DFT results

## Ag2MgTeSe4(110) (Imma, no. 74), thickness t = 11.1 Å
v2-sregTM results
electron work function: 5.01 eV

## Bi2Pd9Hf (P4/mmm, no. 123), neutral V_{Pd} defect (site 2 of 4), 24 atoms per supercell
r2SCAN meta-GGA results
average DOS within approximately ±0.4 eV of the Fermi level: 0.449 states/eV per atom